At the r2SCAN level, a Ga atom (bonded to 4 O at 1.80 to 1.88 Å) (the lower in coupling of 2 such) in a-InGaZnO4 at a low density of 4.75 g/cm³ (non-defective cell, melt-quench realization 4) (remark: such values missed their lab check; a learned potential made the glass) shows a quadrupole coupling C_Q of ⁷¹Ga of -18.1 MHz and a field-gradient asymmetry η of 0.63.